Simulation summary

formula; case; method; remark; result
gas-phase reaction Rh(EtCp)(chd) → Rh(cyclo[CH2CHCHCHCHCH])(EtCp) + H; chd: 1,3-cyclohexadiene; r2SCAN-D4//PBE0-D3(BJ); not checked against measurements; ΔrH(298 K) 328.1 kJ mol⁻¹
the gas-phase ligand exchange Cu(iPr-amd) + BH3 → CuH + BH2N(C(CH3)(NCH(CH3)2))(CH(CH3)2); iPr-amd: N,N'-diisopropylacetamidinate; PW6B95-D3(BJ)//ωB97X-D3(BJ); not checked against measurements; ΔrH(298 K) -103.5 kJ mol⁻¹
gas-phase oxidative addition Pt(acac)2 + NH3 → PtH(acac)2(NH2); acac: acetylacetonate; PBE0-D3(BJ)//ωB97X-D3(BJ); "the same calculation in ωB97M-V missed its lab check on transition metals' reaction enthalpies; a species has a lower, rearranged form"; ΔrH(298 K) 90.3 kJ mol⁻¹
the gas-phase reaction AlH(CH3)2 → AlH(CH3) + CH3; -; r2SCAN-D4//PBE0-D3(BJ); not checked against measurements; ΔrH(298 K) 319.6 kJ mol⁻¹
gas-phase protolysis Rh(Me-amd)(CO)2 + CH3OH → Rh(CH3O)(CO)2 + HMe-amd; HMe-amd: N,N'-dimethylacetamidine, Me-amd: N,N'-dimethylacetamidinate; r2SCAN-D4//ωB97X-D3(BJ); the same calculation in ωB97M-V missed its lab check on transition metals' reaction enthalpies; ΔrH(298 K) 115.9 kJ mol⁻¹
gas-phase reaction RhCl(PF3)2 + NH3 → Rh(NH2)(PF3)2 + HCl; -; ωB97M(2)//PBE0-D3(BJ); not checked against measurements; ΔH_rxn at 298 K 81.6 kJ mol⁻¹
gas-phase reaction HfBr4 → HfBr3 + Br; -; r2SCAN+rVV10//PBE0-D3(BJ); not checked against measurements; ΔrH(298 K) 438.6 kJ mol⁻¹
gas-phase reaction GaH2(NHMe) → GaH + MeNH2; -; PBE0-D3(BJ); not checked against measurements; "ΔH_rxn at 298 K 117.8 kJ mol⁻¹; entropy change of the reaction at 298 K and 1 bar 137 J/(mol K)"